With PW91, we obtain for Pb2SnSiO6 (R-3) (remark: doubtful: it includes the strain energy of another functional's geometry) a formation energy referenced to the R3c phases of PbSnO3 and PbSiO3 of -18.70 meV per atom.